Simulation summary

iron-doped zinc blende AlN, 4.17 at.% on the cation sublattice, zero pressure, one Al46Fe2N48 SQS
functional: DFT-r2SCAN
remark: the same calculation in HSE06 missed its lab check
calculated E_gap (counting any defect levels): 2.2 eV

La/Al co-doped BaTiO3 perovskite (3 La replacing Ba and 3 Al replacing Ti per 8 f.u.), stress-free monoclinic Cm structure, one SQS configuration
functional: HSE06 on r²SCAN+rVV10 geometries
remark: not checked against measurements
calculated E_gap: 3.2 eV

rock salt Zn0.67Mg0.33O with Se on 8.33% of the anion sites, zero pressure, one Zn32Mg16O44Se4 SQS
functional: DFT-PBEsol
remark: the same calculation in HSE06 missed its lab check
calculated E_gap (counting any defect levels): 1.1 eV

wurtzite AlN doped with 16.7% Y on the cation sites, with the dopants aligned in continuous columns along the c axis, mechanically free, Al40Y8N48 cell, homogeneous polarity inversion along the layered hexagonal pathway
functional: HSE06 on r²SCAN+rVV10 geometries
calculated E_gap (at the transition state): 2.7 eV

monoclinic (P21/c) Hf0.5Zr0.5O2 with Sr on 6.25% of the cation sites and W on 6.25% of the cation sites, stress-free, one quasi-random Hf14Zr14Sr2W2O64 cell
functional: DFT-PBEsol
remark: not checked against measurements
calculated E_gap (counting any defect levels): 2.5 eV

Ti-doped m-Hf0.25Zr0.75O2 (P21/c), 6.25 cat% Ti, zero pressure, one Zr23Hf7Ti2O64 SQS
functional: DFT-HSE06
remark: not checked against measurements
calculated E_gap (counting any defect levels): 4.7 eV

tetragonal P42/nmc ZrO2 with Mg and W substituting 6.25% and 6.25% of the cations, respectively, zero pressure, one Zr28Mg2W2O64 SQS
functional: DFT-PBEsol
remark: not checked against measurements; the tetragonal cell is distorted, and is tetragonal only on average
calculated E_gap (counting any defect levels): 3.0 eV

polar orthorhombic Hf0.5Zr0.5O2 (space group 29) with cation-site Eu at 12.5% and compensating O vacancies on 3.12% of the O sublattice, zero pressure, one Hf14Zr14Eu4O62 SQS
functional: DFT (LDA)
remark: not checked against measurements; 4f levels left out
calculated E_gap (counting any defect levels): 3.7 eV

orthorhombic antipolar HfO2 (space group No. 61, Pbca) containing lanthanum on 6.25% and tantalum on 6.25% of its cation sites, in-plane lattice fixed to the polar phase's (001) plane at -2% biaxial strain, most stable orientation of this phase, one Hf28La2Ta2O64 special quasirandom structure
functional: HSE06 on r²SCAN+rVV10 geometries
remark: not checked against measurements
calculated E_gap (counting any defect levels): 5.2 eV

monoclinic (P21/c) HfO2 with N on 3.12% of the anion sites and H on 3.12% of the anion sites, supercell of Hf32O60N2H2, σij = 0 for all components
functional: DFT-HSE06
remark: not checked against measurements
calculated E_gap (counting any defect levels): 5.3 eV

AlN, layered hexagonal, buckling suppressed by constraint, cation-site dopants Mg (16.7%) and Zr (16.7%), epitaxial constraint: wurtzite-phase (0001), biaxial strain +3%, single quasirandom configuration, Al32Mg8Zr8N48
functional: HSE06 on r²SCAN+rVV10 geometries
remark: this method missed its lab check
calculated E_gap (counting any defect levels): 1.8 eV

Sr-doped monoclinic ZrO2 (P21/c) with 3.12% of cation sites doped, charge-compensating O vacancies on 1.56% of O sites and uncompensated O vacancies on a further 3.12%, zero pressure, one Zr31SrO61 SQS
functional: DFT-HSE06
remark: not checked against measurements
calculated E_gap (counting any defect levels): 1.6 eV